Simulation summary

Formula & Space group & System & Theory & Calculated bandgap [eV] & experimental value \\
\hline
SrCu2O2 & I41/amd & - & DD-r2SCANH with spin-orbit coupling & 3.5 & optical gap 3.3 eV (tetragonal, direct, approximate) \\
LuBa$_{2}$Si$_{2}$O$_{6}$F$_{3}$ & P4/mmm & - & HSE06 & 5.8 & - \\
CeTl$_{2}$LiF$_{6}$ & Fm$\bar{3}$m & - & r2SCAN+U & 1.2 & - \\
Al$_{10}$Mg$_{4}$LiNaTe$_{20}$ & I$\bar{4}$ & - & HSE06 & 2.8 & - \\
Be$_{4}$BPS$_{4}$ & R3m & start: r²SCAN & GW (G0W0 from r2SCAN) & 3.9 & - \\
TiPtMg$_{2}$Cs$_{2}$Sb$_{2}$O$_{12}$ & P2$_{1}$/m & without spin polarization & r²SCAN & 2.2 & - \\
TlRhO$_{4}$H$_{2}$ & C2/c & - & HSE06 & 2.2 & - \\
MoSn$_{4}$Ti$_{15}$O$_{40}$ & P1 & - & r2SCANh & 1.2 & - \\
W$_{2}$Ti$_{3}$O$_{12}$ & C2/m & - & r2SCAN+U & 1.2 & - \\
SnGe$_{4}$Si$_{3}$ & I$\bar{4}$2m & - & HSE06 & 1.0 & - \\
CuLi$_{5}$Si$_{3}$O$_{9}$ & P2$_{1}$ & - & HSE06 & 3.9 & - \\
Hf$_{6}$KN$_{8}$ & P2/m & - & r²SCAN & 0.0 & - \\